formula; space group; method; ΔHf [eV atom⁻¹]
Al2InP2As; I-4m2; PBEsol; -0.40
half-Heusler BiCoZr; -; PBEsol; -0.50